Computed values

Q: What does DFT-r2SCAN give for ruthenium at the zirconium position in AlB2-type zirconium boride (substituted fraction x = 1/8)?
A: The substitution energy is 4.16 eV.

Task: estimate the DFT-HSE06 result for platinum at the gold position in Au2Nb (space group Cmcm, orthorhombic) (substituted fraction x = 1/24) (remark: doubtful).
Answer: substitution energy -1.23 eV

Task: estimate the DFT-r2SCAN result for tellurium at the bromine position (site 3 of 5) in Br5CuLi4 (space group R3m, rhombohedral) (substituted fraction x = 1/15).
Answer: substitution energy 1.40 eV

Q: What does DFT-r2SCAN give for Se substituting for Te (site 2 of 2) in CaAl2Te4 (space group Cccm) (1 in 16)?
A: The substitution energy is -0.70 eV.

Q: What does SOGGA give for lithium at the magnesium position in Ag2MgZn (space group Fm-3m, cubic) (substituted fraction x = 1/8) (remark: doubtful: it includes the strain energy of another functional's geometry)?
A: The substitution energy is 0.00 eV.

Q: What does DFT-PBEsol give for beryllium at the silicon position in beta-moly disilicide (space group P6222, hexagonal) (substituted fraction x = 1/18)?
A: The substitution energy is 0.13 eV.

Task: estimate the DFT (LDA) result for tellurium at the sulfur position (site 1 of 5) in PtS5Se3Sn3 (space group Pm, monoclinic) (substituted fraction x = 1/10) (remark: doubtful: it includes the strain energy of another functional's geometry).
Answer: substitution energy 1.04 eV

Task: estimate the SOGGA result for mercury at the indium position in Ag2InY5 (space group I4/mcm, tetragonal) (substituted fraction x = 1/4) (remark: doubtful: it includes the strain energy of another functional's geometry).
Answer: substitution energy 0.08 eV

Q: What does DFT-HSE06 give for silicon at the aluminum position in Al2Co3Mo3 (space group R32, rhombohedral) (substituted fraction x = 1/8) (remark: doubtful: it includes the strain energy of another functional's geometry)?
A: The substitution energy is 0.08 eV.

Task: estimate the rVV10 result for Br substituting for S in 1T-TiS2 (space group P-3m1) (1 in 18).
Answer: substitution energy -0.39 eV

Task: estimate the rev-vdW-DF2 result for sulfur at the oxygen position (next to 1 P) in O8PVY2 (space group I-4m2, tetragonal) (substituted fraction x = 1/24) (remark: doubtful: it includes the strain energy of another functional's geometry).
Answer: substitution energy 4.20 eV

Q: What does DFT-PBEsol give for gallium at the zinc position in a sheet of zinc indium selenide (substituted fraction x = 1/4)?
A: The substitution energy is -0.40 eV.